DFT results

Within HSE, a Cr$_{\mathrm{Al}}$ center in cubic Al$_4$AsSb$_3$ [P$\bar{4}$3m] (an ordered alloy) is found to have a d$_{min}$(Cr–As), q = 0 of 2.51 angstrom, an off-center distance of the Cr dopant, charge state 0 of 0.20 angstrom, a d$_{min}$(Cr–As), q = -1 of 2.54 angstrom and an off-center distance of the Cr dopant, charge state -1 of 0.17 angstrom.